According to one-shot HSE06 on r2SCAN+rVV10 orbitals and geometries, an isolated slab with 6 metal-atom layers built from bulk ferroelectric Pca21 ZrO$_2$ in the (100) orientation (polar axis c, 1×2 cell, bare, doped with 1 Al for Zr and 1 F for O per 51 Å² cell, dopants in the middle layers) (remark: not checked against measurements; the doped film is only metastable) has a solution energy per aluminum atom, corundum and HF in, monoclinic ZrO$_2$ and H$_2$O out of -0.018 eV per Al.

According to r2SCAN+rVV10, a slab model of the tetragonal HfO$_2$ (101) surface (P42/nmc, free-standing, 6 cation layers) (indexed on a 3.6 × 3.6 × 5.2 Å cell, with 2 H2O taken up on each face, doped with 2 Al for Hf and 1 O vacancy per 45 Å² cell, dopants in the middle layers) (remark: not checked against measurements) has a solution energy relative to corundum and monoclinic HfO$_2$ of 0.633 eV per Al.